SnGe7 (R3m), (0001) in-plane biaxial strain of +1.5% by PBEsol → strain normal to the (0001) plane -0.683 %
GeSi3C3Sn (P3m1), +1.5% biaxial strain in the (0001) plane by PBEsol → strain normal to the (0001) plane -0.838 %
ZrHfS2Se2 (P-3m1), (0001) in-plane biaxial strain of -2% by PBE+D3(BJ) → strain normal to the (0001) plane 0.898 %
SnHfS2Se2 (P3m1), (0001) in-plane biaxial strain of +3% by PBE+D3(BJ) → strain normal to the (0001) plane -1.878 %
CdMgS2 (R-3m), (0001) in-plane biaxial strain of +1.5% by PBE → strain normal to the (0001) plane -1.071 %
Hf3Ru3BiAs2 (P3), +4.5% biaxial strain in the (0001) plane by PBEsol → strain normal to the (0001) plane -4.675 %
ZnCdSSe (P3m1), (0001) in-plane biaxial strain of -1.2% by PBE → strain normal to the (0001) plane 0.839 %
WGa3In3O12 (R3), (0001) in-plane biaxial strain of +1% by PBE → strain normal to the (0001) plane -0.891 %
Sn6Mn6Mg (P6/mmm), (0001) in-plane biaxial strain of +1% by PBEsol → strain normal to the (0001) plane -0.493 %
GaIn2P3 (P3m1), (0001) in-plane biaxial strain of -1% by PBE → strain normal to the (0001) plane 0.538 %
boron nitride (P-6m2), (0001) in-plane biaxial strain of +4.5% by r²SCAN+rVV10 → strain normal to the (0001) plane 0.100 %
BaB2ZrO6 (R-3), -1% biaxial strain in the (0001) plane by PBEsol → strain normal to the (0001) plane 1.687 %
Co6ZrGe3Si3 (P-6m2), (0001) in-plane biaxial strain of -1% by PBEsol → strain normal to the (0001) plane 0.528 %
GaAlP2 (P3m1), (0001) in-plane biaxial strain of +1% by PBE → strain normal to the (0001) plane -0.408 %
Al3Ga2P3As2 (R3m), (0001) in-plane biaxial strain of -0.75% by PBE → strain normal to the (0001) plane 0.359 %
NbZrHfN3 (P-3m1), (0001) in-plane biaxial strain of -1.5% by PBEsol → strain normal to the (0001) plane 1.492 %
InGaO3 (P63/mmc), +1.6% biaxial strain in the (0001) plane by PBE → strain normal to the (0001) plane -1.524 %
Nb2Zr2HfO10 (R-3m), (0001) in-plane biaxial strain of +1% by PBE → strain normal to the (0001) plane -1.389 %
Fe3Li2TeO8 (P63mc), (0001) in-plane biaxial strain of +2.25% by PBE → strain normal to the (0001) plane -1.500 %
Hf3SSe5 (R3), (0001) in-plane biaxial strain of -0.5% by r²SCAN+D3(BJ) → strain normal to the (0001) plane 0.230 %
wurtzite beryllia (P63mc), (0001) in-plane biaxial strain of +3.6% by PBE → strain normal to the (0001) plane -1.348 %
Mn2SrBaO6 (P63/mmc), (0001) in-plane biaxial strain of +3% by PBEsol (remark: not the ground state) → strain normal to the (0001) plane -1.447 %
ZnPb2SnO5 (P3m1), +0.8% biaxial strain in the (0001) plane by rev-vdW-DF2 → strain normal to the (0001) plane -0.934 %
Al5InN5Sb (P3m1), (0001) in-plane biaxial strain of +2% by PBEsol → strain normal to the (0001) plane -1.479 %
Al4Se3S (P3m1), -1.5% biaxial strain in the (0001) plane by PBE+D3(BJ) → strain normal to the (0001) plane 0.793 %
ZrHfN2 (P-6m2), (0001) in-plane biaxial strain of -1.5% by PBE → strain normal to the (0001) plane 0.697 %
LaBiFe2O6 (R3), -2% biaxial strain in the (0001) plane by PBE → strain normal to the (0001) plane 1.833 %
Ta2W3N5 (P-6m2), +1.6% biaxial strain in the (0001) plane by PBE → strain normal to the (0001) plane -0.965 %
D019 SnFe3 (P63/mmc), (0001) in-plane biaxial strain of +0.5% by PBE → strain normal to the (0001) plane -0.358 %
TaNb3Co8 (R3m), +2% biaxial strain in the (0001) plane by PBE → strain normal to the (0001) plane -1.327 %
ZnCuSe2 (R3m), (0001) in-plane biaxial strain of -1% by r2SCAN → strain normal to the (0001) plane 0.848 %
Al2GaN3 (P3m1), (0001) in-plane biaxial strain of +1% by PBE → strain normal to the (0001) plane -0.363 %